First-principles data

bare In0.5Ga0.5As(110), etch step (*As)2(*AsBr)InBr → the surface without it + InBr(g) (InBr leaving; once the site has reacted with 1 Br2), 1.46 nm² cell / RPBE//r2SCAN+rVV10 (remark: not checked against measurements; it's only for a move to another site; the alloy is an ordered stand-in) / energy of reaction to the adsorbed products, desorption energy not included: 0.84 eV